Calculated properties

* SiO2 (amorphous, dried, strained and exposed Si, free OH: 1.4/nm²), C atom (bonded to H, N and C; one of 2 alike) of intact adsorbed pyridine, adsorbate coverage of 0.69 per nm²: r2SCAN+rVV10 (remark: one small patch, and a learned potential made the glass; the surface is metastable, as it has a lower form) C–H bond length 1.08 Å, C–N bond length 1.34 Å, d(C–C) 1.38 Å, height above the topmost non-hydrogen atom of the adsorbate-free surface 0.7 Å